DFT results

Ag2CoSnS4 [I-4] (+1% biaxial strain in the (001) plane) was studied in r2SCAN, where its magnetic moment equals 0.0 μB/atom.